Simulation summary

Task: estimate the hybrid DFT (HSE06) result for Al₃Sc₂La in P4/mmm.
Answer: formation enthalpy -0.47 eV/atom

Task: estimate the DFT-LDA result for Zn₂Hg₂CdTe₅ in Imm2 (remark: doubtful: it includes the strain energy of another functional's geometry).
Answer: formation enthalpy -0.28 eV/atom

Q: What does CAM-B3LYP give for AgCuAl2Te4 in I-4 (+2% biaxial strain in the (100) plane)?
A: The calculated band gap is 4.39 eV.

Q: What does OFR2 give for ZnCuTiMg in F-43m (at 5 GPa)?
A: The density of states within about 0.2 eV of the Fermi energy is 0.495 states/eV per atom and the Fermi-surface average of vF is 4.354 10⁵ m/s.